Computed values

monoclinic ordered Hf0.5Zr0.5Mo2O8 (C2, no. 5) (+1% (001) biaxial strain, out-of-plane dimension fixed) was studied in GW (G0W0@r2SCAN), where its theoretical smallest direct gap equals 4.661 eV and its median energy of the optical transitions equals 8.583 eV. GaAlSTeSe (P1) (-1.5% biaxial strain in the (100) plane, other dimensions held) was studied in DFT (r2SCAN), where its electron effective mass equals 0.33 electron masses. Measurements on In0.4Ga0.6P (alloy, F-43m) find an optical gap of 1.85 eV (approximate, 3.5-4 nm film made by ion implantation on GaP(111), optical absorption). Within DFT (r2SCAN), orthorhombic ordered In0.4Ga0.6P (Imm2, no. 44) (+1.6% (100) biaxial strain) is found to have a theoretical smallest direct gap of 1.246 eV. monoclinic TaPtSe3Te (Cm, no. 8) (+2% (100) biaxial strain) was studied in HSE06+D3(BJ), where its density of states within about 0.2 eV of the Fermi level equals 0.394 states/eV per atom. tetragonal La2FeIr4Si3 (P-4m2, no. 115) was studied in DFT (r2SCAN) (remark: not the ground state), where its transverse speed of sound in a polycrystal equals 2.502 km/s and its elastic Debye temperature equals 320.6 K. tetragonal In4N2AsSb (P-4m2, no. 115) was studied in DFT-PBEsol, where its extinction coefficient at 589 nm equals 0.907, its refractive index at 193 nm equals 1.391 and its extinction coefficient at 193 nm equals 2.320. gray As (R-3m, no. 166) (+2.4% (0001) biaxial strain) was studied in rev-vdW-DF2, where its lowest optical phonon at the zone centre (negative if imaginary) equals 145.8 cm⁻¹. Experimentally, unstrained PdIn (B2, Pm-3m) has a band gap of 0 eV (a metal, no gap). PdIn (Pm-3m) (+3% biaxial strain in the (111) plane, other dimensions held) was studied in hybrid DFT (HSE06), where its theoretical band gap equals 0.00 eV. hexagonal AuCuFe2O4 (P-6m2, no. 187) was studied in HSE12, where its magnetic moment equals 1.25 μB per atom. Ca4P2BrI (R-3m) was studied in DFT (r2SCAN), where its theoretical smallest direct gap equals 2.223 eV. tetragonal V2PdLi (P4/mmm, no. 123) was studied in r2SCAN+SOC, where its density of states within about 0.2 eV of the Fermi level equals 0.887 states/eV per atom. Within DFT (r2SCAN), tetragonal Ca4CuO5 (I4/m, no. 87) (remark: doubtful: the gap is so narrow that the bands may be crossed or inverted) is found to have a theoretical band gap of 0.04 eV. CaIrPb2 (Cmcm) (+2% biaxial strain in the (001) plane, other dimensions held) was studied in hybrid DFT (HSE06), where its theoretical band gap equals 0.00 eV. cotunnite HfO2 (+1% axial strain in the [010] direction) was studied in PET-MAD-S 1.6 (machine-learned potential), where its energy relative to the unstrained cell equals 0.985 meV/atom and its uniaxial stress, positive in tension equals 3.048 GPa. Within PET-MAD-S 1.6 (machine-learned potential), cubic Cu3SbS4 (P-43m, no. 215) is found to have a lowest optical phonon at the zone centre (negative if imaginary) of 43.99 cm⁻¹. Within HSE06+BSE, monoclinic ThZrTiO6 (Cm, no. 8) (-0.8% axial strain in the [100] direction) (remark: doubtful) is found to have a binding energy of the lowest direct exciton of 0.867 eV, an energy of the lowest bright exciton of 4.257 eV and a refractive index at 589 nm with excitons of 2.216. tetragonal AlNbC2 (P4/mmm, no. 123) was studied in MACE-MPA-0 (machine-learned potential), where its elastic constant C44 equals 77.83 GPa, its Poisson's ratio (Hill average) equals 0.310, its longitudinal speed of sound in a polycrystal equals 7.988 km/s, its transverse speed of sound in a polycrystal equals 4.189 km/s and its elastic Debye temperature equals 627.6 K. orthorhombic MnCoNi6 (Pmm2, no. 25) (+1.5% axial strain in the [001] direction) was studied in DFT (LDA), where its density of states within about 0.2 eV of the Fermi level equals 1.133 states/eV per atom, its spin polarisation near the Fermi level equals -60.64 % and its largest spin moment on one atom equals 3.282 μB. Within hybrid DFT (HSE06), Hf3ZrRu4 (C2/m) (remark: doubtful: it includes the strain energy of another functional's geometry) is found to have an energy relative to the Pmmm order of -0.095 meV/atom. Within DFT (r2SCAN), orthorhombic PdCu5Sn2 (Pmm2, no. 25) is found to have a density of states within about 0.2 eV of the Fermi level of 0.294 states/eV per atom. MgCdS2 (P3m1) (on the lattice of MgZnS2) was studied in SCAN+rVV10, where its theoretical band gap equals 2.81 eV. Experiment gives TiC (Fm-3m) a formation enthalpy of -184.5 kJ/mol, or -0.9561 eV/atom (298 K). TiC (P63/mmc) was studied in RPA@r2SCAN, where its formation energy equals -0.47 eV per atom. Within LAK, trigonal Ga3B5N7P (P3m1, no. 156) is found to have a theoretical smallest direct gap of 1.538 eV. cubic AgBC4N4 (P-43m, no. 215) (+1.6% axial strain in the [001] direction) was studied in hybrid DFT (HSE06), where its theoretical smallest direct gap equals 6.152 eV, its energy relative to the unstrained cell equals 0.124 meV/atom and its uniaxial stress, positive in tension equals 0.111 GPa.